DFT results

Calculations on the (110) facet of YSc2Ir3 (space group #123) (film 4.6 angstroms in thickness) with r²SCAN (remark: doubtful) yield an electronic density of states near the Fermi level (within about 0.2 eV) of 0.349 states/eV per atom.
With HSEsol, we obtain for the (001) surface of RbZnI3 (space group C2/m) (11.7 Å film) an E_vac − E_VBM of 6.65 eV.
Calculations on CrIrNi (space group #11) with GGA-PBEsol yield a θD^el of 454.1 K.
Calculations on the point defect Pt_Rh (14-fold site) in Mg5Rh4Bi (space group #123) (site fraction 1/16) with r²SCAN yield an a of 3.190 Å, a unit cell dimension c of 16.61 Å, a ⟨dNN⟩ (dopant site, 14-fold coordination) of 2.895 Å and a per-atom volume change ΔV/V0 of 0.139 %.
Calculations on the point defect V_Ga^0 (next to 6 Ga) in Zn3Ga5 (space group #166) (Ga-rich case, periodic cell with 32 atoms) with SG4 (remark: doubtful: it includes the strain energy of another functional's geometry) yield a formation energy of 0.29 eV.
Calculations on corundum-type diindium trioxide with DD-r²SCANH yield a calculated largest spacing between adjacent energy levels near the Fermi level of 3.371 eV and a calculated ε(lowest unoccupied) − ε(highest occupied) of 3.371 eV. When it is measured, the band gap is 3.0 eV (corundum type, approximate).
With GGA-PBEsol, we obtain for the (110) facet of ScAgZn2 (space group #216) (film 6.8 angstroms in thickness) an electronic density of states near the Fermi level (within about 0.2 eV) of 0.623 states/eV per atom.
With HSE, we obtain for a two-dimensional crystal of Ge3Te4 (space group #166) (1 layer thick) (remark: doubtful: it includes the strain energy of another functional's geometry) a ΔHf of 0.00 eV atom⁻¹.
With PET-MAD-S 1.6 (machine-learned potential), we obtain for ordered MgPt2Al0.5Ga1.5 (space group #42) an average volume per atom of 16.8 Å³ per atom.
Calculations on the (10-10) facet of Ta2Nb (space group #164) (film 8.0 angstroms in thickness) with GGA-PBEsol yield a work function φ of 3.97 eV.
Calculations on the point defect V_Al^0 in ordered In0.75Al0.25As0.5Sb0.5 (space group #25) (relative to the pure elements, supercell of 32 atoms) with GGA-PBEsol yield a formation energy of 2.54 eV.
Calculations on Ba2AuO2Br (space group R-3m) with HSE yield a calculated largest spacing between adjacent energy levels near the Fermi level of 3.549 eV and a calculated ε(lowest unoccupied) − ε(highest occupied) of 3.549 eV.
With r²SCAN+SOC, we obtain for the (110) surface of NpO2 (space group Fm-3m) (3.8 Å film) an electron affinity (EA) of 3.31 eV.
With r²SCAN+SOC, we obtain for the (010) facet of Nb8Ir (space group #69) (film 9.7 angstroms in thickness) an electronic density of states near the Fermi level (within about 0.2 eV) of 0.925 states/eV per atom.
With r²SCAN, we obtain for the point defect S_C (next to 3 Hf and 3 Zr) in Hf4Zr3C2N5 (space group #8) (site fraction 1/6) an a of 5.656 Å, a cell parameter along the b axis of 3.265 Å, a unit cell dimension c of 18.71 Å, a ⟨dNN⟩ (dopant site, 6-fold coordination) of 2.496 Å and a per-atom volume change ΔV/V0 of 1.714 %.
Calculations on open-framework elemental silicon (Si24) with PET-OMat-S (machine-learned potential) yield a polycrystalline shear modulus in the Voigt-Reuss-Hill approximation of 45.24 GPa, a modulus of elasticity (Hill average) of 113.0 GPa, an isotropic Poisson ratio (VRH) of 0.248, a theoretical Vickers hardness (Hv, empirical model) of 6.832 GPa, a longitudinal sound velocity vl (polycrystalline) of 7.989 km s⁻¹ and a transverse acoustic velocity vT in polycrystalline form of 4.622 km s⁻¹. Experimentally, Si (Fd-3m) has a shear modulus of 65 GPa, a Young's modulus of 160 GPa (298 K), a Poisson's ratio of 0.27 (single crystal, in (100) plane) and a transverse speed of sound of 5.34 km/s. Experimentally, Si (diamond structure, Fd-3m) has a longitudinal speed of sound of 8433 m/s. Experimentally, Si (diamond, Fd-3m) has a Knoop hardness of 1150 kgf/mm² (300 K).